| crystal | system | functional | remark | min. Cr–O bond length (ligand carboxyl O) [Å] | longest bond distance between Cr and a carboxyl O of the ligand [Å] | min. Cr–water bond length [Å] | d_max(Cr–OH2) [Å] |
|---|---|---|---|---|---|---|---|
| [Cr(C2O4)2(H2O)2]⁻(aq) | octahedral, quartet, ligand bound by 4 carboxyl O; ligand, in any protonation state: oxalate | B3LYP-D4/C-PCM with no outer waters | a structure keeps a stray imaginary mode | 1.953 | 1.968 | 2.053 | 2.060 |